Simulation summary

compound, symmetry, case, functional, remark, result
decomposition of surface-bound CH₃C(O)CHC(O)CH₂O to surface-bound CH₃C(O)CHC(O)CHO and hydrogen adatom on Cu(111), -, -, harmonic transition-state theory on RPBE//rev-vdW-DF2, -, "log10 of the forward rate constant in s⁻¹ (200 °C) 5.4; log10 of the forward rate constant in s⁻¹ (300 °C) 6.8; log10 of the forward rate constant in s⁻¹ (400 °C) 7.8; log10 of the backward rate constant in s⁻¹ (300 °C, per site at unit coverages) 10.3"
TiSi, Pnma, "(101) surface, outer planes as cut: Ti/TiSi/Si/Si at depths of 0.0/1.0/1.4/2.2 Å, axes: 6.5 × 3.6 × 5.0 Å", optB88-vdW//rev-vdW-DF2, not checked against measurements, surface energy 2.38 J/m2
"e + POI₂ → O + PI₂+ + 2e (dissociative ionization, gas phase)", -, -, CCSD(T)//ωB97X-D3(BJ), not checked against measurements, thermochemical threshold energy at 0 K 12.89 eV
amorphous SiO₂ surface bearing 4.1 OH groups per nm², -, "reaction [C6H4N3]* + HfCp(NMe2)3 → NMe2* + [C6H4N3]Hf(C5H5)(NMe2)2 (HfCp(NMe2)3 = (cyclopentadienyl)tris(dimethylamido)hafnium) at a full inhibitor layer of benzotriazole (bound by benzotriazole + OH* → C6H4N3* + H2O; 2.1 per nm²), less one molecule per cell,, 1.45 nm² cell", ωB97M-V//r2SCAN+rVV10, not checked against measurements; one patch of a glass that a learned potential made; the reference layer relaxed to a lower form; the slab has a lower form, reaction energy (from the separated reactants to the adsorbed products) -1.58 eV; reaction energy (from the separated reactants to the separated products) -0.49 eV
"OH/H₂O-terminated GaN(0001) (3:1 ratio, all surface Ga atoms capped)", -, "band of the torsion of OH bonded to Ga (the 2nd highest in wavenumber of 4 such; 2 modes per cell), 1.0 nm² cell", r2SCAN+rVV10, not checked against measurements; the slab has an unscreened polarization field, "infrared intensity (per cell, field normal to the surface) 7.5 km/mol"
reaction Al(N(CH3)2)(EtCp)* → Al(N(CH3)2)* + (EtCp)* on Al-terminated RuAl(100), -, -, harmonic transition-state theory on optB88-vdW//rev-vdW-DF2, the same calculation in rev-vdW-DF2 missed its lab check on barriers, "log10 of the forward rate constant in s⁻¹ (200 °C) 6.4; log10 of the forward rate constant in s⁻¹ (300 °C) 7.5; log10 of the forward rate constant in s⁻¹ (400 °C) 8.3; log10 of the backward rate constant in s⁻¹ (300 °C, per site at unit coverages) 7.9"
amorphous In-Ga-Zn oxide (In:Ga:Zn = 2:1:2), -, "Ga atom (bonded to 4 O at 1.82 to 1.88 Å) (the lower in coupling of 2 such), defect-free, quenched sample 1", r2SCAN with semicore states, such values missed their lab check; a learned potential made the glass, quadrupole coupling C_Q of ⁷¹Ga -18.4 MHz
intermetallic Y₂Ni₂Ga, #71, "r2SCAN structure, axes a < b < c", LAK + Boltzmann transport with a constant mean free path, the same calculation in r2SCAN missed its lab check; so anisotropic that a polycrystal's value can lie far from the mean, apparent carrier density from the size of the mean Hall coefficient at 295 K 2.44 ×10²² cm⁻³; Hall mobility at 295 K per nm of mean free path 1.72 cm²/(V s)
glassy InGaZnO₄, -, "O atom (bonded to 1 In and 3 Zn; 3.43 Å from the defect) at an O vacancy (charge +2; the missing O was bonded to 3 In and 1 Zn; nearest metals In at 2.2 Å, Zn at 2.3 Å, In at 2.4 Å, In at 2.6 Å and Ga at 3.1 Å)", LAK on r2SCAN geometries, such values missed their lab check; a learned potential made the glass, quadrupole coupling C_Q of ¹⁷O -1.36 MHz
the gas-phase dissociative ionization e⁻ + POCl3 → PCl3⁺ + O + 2 e⁻, -, -, ωB97M-V//ωB97X-D3(BJ), not checked against measurements, thermochemical threshold energy at 0 K 14.96 eV
amorphous MoO3 with 4.1 OH per nm² (a model of molybdenum's native oxide), -, "reaction Mo(NtBu)2(NMe2)2 → Mo(NtBu)2(NMe2)* + NMe2* (Mo(NtBu)2(NMe2)2 = bis(tert-butylimido)bis(dimethylamido)molybdenum), 1.46 nm² cell", HSE06-D3(BJ)//r2SCAN+rVV10, not checked against measurements; one patch of a glass that a learned potential made, reaction energy (from the separated reactants to the adsorbed products) -1.86 eV
gas-phase reaction Si(OMe)3(OSiH3) → Si(OMe)3 + OSiH3, -, -, a collision-limit estimate on ωB97M(2)//PBE0-D3(BJ), not checked against measurements, log10 of an upper bound on the high-pressure rate constant in s⁻¹ (200 °C) -46.8; log10 of an upper bound on the high-pressure rate constant in s⁻¹ (300 °C) -35.3; log10 of an upper bound on the high-pressure rate constant in s⁻¹ (400 °C) -27.1
gold lead phosphide Au₂PbP₂, #63, "r2SCAN structure, axes a < c < b", PBEsol + Boltzmann transport with a constant relaxation time, the same calculation in r2SCAN missed its lab check on Hall coefficients for a constant mean free path, ordinary weak-field Hall coefficient at 295 K (negative if electron-like) (field along a) 3.85 ×10⁻¹⁰ m³/C; ordinary weak-field Hall coefficient at 295 K (negative if electron-like) (field along b) -1.66 ×10⁻¹⁰ m³/C; ordinary weak-field Hall coefficient at 295 K (negative if electron-like) (field along c) 0.417 ×10⁻¹⁰ m³/C; ordinary weak-field Hall coefficient at 295 K (negative if electron-like) (averaged over directions) 0.869 ×10⁻¹⁰ m³/C
V_O+NH near the interface of amorphous HfO₂ on amorphous In₃GaZn₂O₈, -, 0.5 Å into the amorphous In3GaZn2O8 from interface 1, HISS, one site in one model; a metastable level in HSE06; the passivant doesn't stay bonded at the defect; includes a wider rearrangement of the stack; the same calculation in HSE06 missed its lab check, transition level above valence band of amorphous In3GaZn2O8 (+4/+3) 1.65 eV; transition level above valence band of amorphous In3GaZn2O8 (+3/+2) 1.73 eV; transition level above valence band of amorphous In3GaZn2O8 (+2/+1) 1.58 eV
H adlayer on the mixed Al/Rh-terminated RhAl(110) surface, -, 1.01 nm² cell, rev-vdW-DF2, -, work function (1.0 per nm²) 5.06 eV; mean Bader charge per adsorbate (1.0 per nm²) -0.34 e; work function (4.0 per nm²) 5.10 eV; mean Bader charge per adsorbate (4.0 per nm²) -0.35 e; work function (5.9 per nm²) 5.00 eV; mean Bader charge per adsorbate (5.9 per nm²) -0.34 e
"α-Al₂O₃(0001), hydroxylated, 15.3 bridging OH groups/nm²", -, "reaction O-H* + Hf(OMe)4 → O-Hf(OMe)3* + MeOH (first ligand exchange), 1.37 nm² cell", ωB97M-V//r2SCAN+rVV10, r2SCAN+rVV10 missed its lab check on barriers, "activation barrier (from the adsorbed state) 0.36 eV; transition-state energy (relative to the separated reactants) -1.62 eV; reverse barrier (from the adsorbed products) 0.73 eV; overall barrier (largest rise from any state to a later one, desorption included) 0.76 eV"
4H-SiC, -, "interstitial magnesium, 4H polytype, charge +2, no free-carrier scattering, 1e20 defects/cm³, averaged over directions", r2SCAN + T-matrix and Boltzmann transport, this method missed its lab check on dopants that give free carriers; the defect's scattering is probably a little low, lattice thermal conductivity at 200 K 519 W/(m K); lattice thermal conductivity at 400 K 184 W/(m K); lattice thermal conductivity at 600 K 116 W/(m K)
layered hexagonal (held flat) AlN with Lu on 33.3% of the cation sites, -, "clamped to the wurtzite phase's (0001) plane at +2% biaxial strain, one quasi-random Al32Lu16N48 cell", DFT-r2SCAN, the same calculation in HSE06 missed its lab check, computed band gap (counting any defect levels) 1.82 eV
the gas-phase dissociation WCp(CO)(NO)⁺ → WCp(CO) + NO⁺, -, -, ωB97M-V//ωB97X-D3(BJ), not checked against measurements; far from the other functionals; the double hybrid and the other functionals disagree; a ground state's spin is unsure, dissociation energy at 0 K 5.97 eV
"aqueous conversion of [Zr(C2H5O7P2)(OH)(H2O)4] (dodecahedral, singlet, ligand bound by 3 phosphoryl O, protonated at alcohol O and phosphoryl O) to [Zr(C2H6O7P2)(OH)2(H2O)2] (octahedral, singlet, ligand bound by 2 phosphoryl O, protonated at alcohol O and phosphoryl O ×2)", -, "balanced by liquid water; ligand, in any protonation state: 1-hydroxyethane-1,1-diphosphonate", PBE0-D3(BJ)/SMD//B3LYP-D4 with no outer waters, not checked against measurements, standard Gibbs energy change at 25 °C -19.4 kJ/mol
amorphous oxide with a metal composition of In:Ga:Zn = 1:3:6, -, "O atom (bonded to 1 In and 2 Ga; 2.17 Å from the defect) at interstitial H (charge +1; as a hydroxyl; nearest metals Ga at 2.4 Å, Zn at 2.4 Å, Ga at 2.6 Å, In at 2.9 Å and Ga at 3.1 Å)", HSE06 on r2SCAN geometries, such values missed their lab check; a learned potential made the glass, quadrupole coupling C_Q of ¹⁷O 4.43 MHz
zinc blende ZnTe, -, "chlorine dopant on a tellurium site, with the pure elements as reservoirs", rev-vdW-DF2 with HSE06 band edges, not checked against measurements, formation energy with Fermi level in mid gap -0.10 eV; most stable charge with Fermi level in mid gap 1 e
short-circuited capacitor of tetragonal P4mm KNbO₃(001) with TiN(001) electrodes, -, "17 cation planes thick, ending in NbO2, rock-salt TiN strained to fit the film, abrupt single-domain model, planes counted from the interface that the polarization points away from", r2SCAN+rVV10, not checked against measurements; the electrode is strained by up to 6.0%, out-of-plane polar cation-anion offset in cation plane 7 0.16 Å; out-of-plane polar cation-anion offset in cation plane 8 0.09 Å; out-of-plane polar cation-anion offset in cation plane 9 0.14 Å; out-of-plane polar cation-anion offset in cation plane 10 0.08 Å; out-of-plane polar cation-anion offset in cation plane 11 0.13 Å; out-of-plane polar cation-anion offset in cation plane 12 0.07 Å
amorphous oxide with a metal composition of In:Ga:Zn = 10:1:1, -, "O atom (bonded to 4 In at 2.07 to 2.30 Å), defect-free, quenched sample 2", r2SCAN with semicore states, such values missed their lab check; a learned potential made the glass, quadrupole coupling C_Q of ¹⁷O 1.33 MHz
reaction chd* → cyclo[CH2CHCHCHCHCH]* + H* on Si-terminated hexagonal MoSi2(10-11), -, "chd: 1,3-cyclohexadiene", optB88-vdW//rev-vdW-DF2, not checked against measurements, reaction energy (each species adsorbed separately) 0.28 eV
amorphous In-Ga oxide (In:Ga = 2:1), -, "O atom (bonded to 3 In; 3.63 Å from the defect) at interstitial H (charge +1; as a hydroxyl; nearest metals Ga at 2.5 Å, Ga at 2.6 Å, In at 2.7 Å, In at 2.8 Å and In at 2.9 Å)", LAK on r2SCAN geometries, such values missed their lab check; a learned potential made the glass, quadrupole coupling C_Q of ¹⁷O 3.99 MHz
N-incorporated SiO₂ on 4H-SiC(11-20), -, "C dangling bond (backed by three Si) (charge 0; spin moment 1 μB; 0.8 Å into the 4H-SiC from the interface; nearest its centre are C at 0.0 Å, Si at 1.8 Å and Si at 1.9 Å) in a stack", PBEsol on HSE06 geometries, atoms' shifts narrowly missed their lab check; one small model of the interface, initial-state C 1s binding-energy shift caused by the defect (one atom 0.0 Å from the defect's centre) 0.49 eV; initial-state Si 2p binding-energy shift caused by the defect (one atom 1.8 Å from the defect's centre) -0.05 eV; initial-state Si 2p binding-energy shift caused by the defect (mean over 2 atoms 1.9 Å from the defect's centre) -0.04 eV; initial-state O 1s binding-energy shift caused by the defect (one atom 2.8 Å from the defect's centre) -0.02 eV; initial-state C 1s binding-energy shift caused by the defect (mean over 3 atoms 2.9 Å from the defect's centre) 0.06 eV; initial-state N 1s binding-energy shift caused by the defect (one atom 3.0 Å from the defect's centre) -0.01 eV
tetragonal (P42/nmc) ZrO2 with Ba on 3.12% of the cation sites and compensating vacancies on 1.56% of the O sites, -, "clamped to the polar phase's (111) plane at -3% biaxial strain, in its own lowest orientation, one quasi-random Zr31BaO63 cell", r2SCAN+rVV10, "not checked against measurements; the tetragonal cell is distorted, and is tetragonal only on average", mean optical permittivity 4.92
cyclo[C(CH₂CH₃)(O)CCHCHCHCH](ads) + O(ads) → cyclo[C(CH₂CH₃)(O)CCCHCHCH](ads) + OH(ads) on Mo(321), -, -, harmonic transition-state theory on RPBE//rev-vdW-DF2, -, "log10 of the forward rate constant in s⁻¹ (200 °C, per site at unit coverages) 1.4; log10 of the forward rate constant in s⁻¹ (300 °C, per site at unit coverages) 3.6; log10 of the forward rate constant in s⁻¹ (400 °C, per site at unit coverages) 5.1; log10 of the backward rate constant in s⁻¹ (300 °C, per site at unit coverages) 1.5"
In-Zn-O in the amorphous phase (In:Zn at. ratio 1:1), -, "Zn atom (bonded to 4 O; 2.13 Å from the defect) at an O vacancy holding one H (charge -1; as H on metal; the missing O was bonded to 2 In and 1 Zn; nearest metals In at 1.9 Å, Zn at 2.1 Å, In at 2.2 Å, In at 3.2 Å and Zn at 3.6 Å)", DFT-r2SCAN, "such values missed their lab check; a learned potential made the glass; the structure isn't a minimum in HSE06; it may ionize in a larger cell; metals trap two of the electrons, and in HSE06 such forms are almost never as stable as charge +1", quadrupole coupling C_Q of ⁶⁷Zn 17.2 MHz; field-gradient asymmetry η 0.81
magnesium oxide MgO, #225, "phosphorus dopant on an oxygen site, charge -1", DFT-r2SCAN, -, displacement of P from the lattice site 0.00 Å
the gas-phase dissociative ionization e⁻ + PdO → Pd + O⁺ + 2 e⁻, -, -, ωB97M-V//ωB97X-D3(BJ), not checked against measurements, thermochemical threshold energy at 0 K 15.93 eV